Computed values

4H-SiC, interstitial titanium atom (Ti_i), 4H polytype, charge +2, spin 1, about C3v symmetry, nucleus: C with 4 Si at 1.87 to 2.05 Å and 1 Ti at 2.09 Å, 2.09 Å from the atom with the most spin, mean of 3 alike
functional: DD-PBE0 on HSE06 geometries
isotropic HFCC for ¹³C: -2.43 MHz
anisotropic ¹³C HFC A_aniso (A∥ = A_iso + 2A_aniso): -1.46 MHz
atomic spin population (Voronoi partitioning): 0.096 electrons